Computed values

## θ-Al2O3, vacancy on the aluminum sublattice, charge -2, spin 1/2, on the Al site with 4 O at a mean 1.77 Å, about Cs symmetry, nucleus: Al with 6 O at 1.85 to 2.02 Å, 1.9 Å from the atom with the most spin, mean of 2 alike
HSE06 results
remark: the isotropic part lacks core polarization
principal ²⁷Al hyperfine value (smallest in size): -21.9 MHz
principal ²⁷Al hyperfine value (middle in size): -25.4 MHz
principal ²⁷Al hyperfine value (largest in size): -25.6 MHz